{"compound": "abstraction reaction AlH(CH₃)₂ + CH₃ → AlH(CH₂)(CH₃) + CH₄ in the gas phase", "method": "transition-state theory with Eckart tunneling on CCSD(T)//ωB97X-D3(BJ)", "remark": "this method's rates of abstraction were about tenfold off measurements", "log₁₀ of the rate coefficient in cm³ molecule⁻¹ s⁻¹ at 100 °C in the high-pressure limit": -18.9, "log₁₀ of the rate coefficient in cm³ molecule⁻¹ s⁻¹ at 200 °C in the high-pressure limit": -17.8, "log₁₀ of the rate coefficient in cm³ molecule⁻¹ s⁻¹ at 300 °C in the high-pressure limit": -16.9, "log₁₀ of the rate coefficient in cm³ molecule⁻¹ s⁻¹ at 400 °C in the high-pressure limit": -16.3}
{"compound": "non-crystalline In–Ga–Zn oxide with [In]:[Ga]:[Zn] = 3:2:1", "system": "O atom (bonded to 1 In, 1 Ga and 1 Zn; 3.90 Å from the defect) at interstitial H (charge -1; as H on metal; nearest metals In at 1.9 Å, In at 1.9 Å, Zn at 2.7 Å, In at 3.2 Å and In at 3.3 Å)", "method": "HSE06 on r²SCAN geometries", "remark": "such values missed their lab check; a learned potential made the glass; usually not the lowest form at this charge", "¹⁷O quadrupole coupling C_Q (eQV_zz/h) [MHz]": 5.20}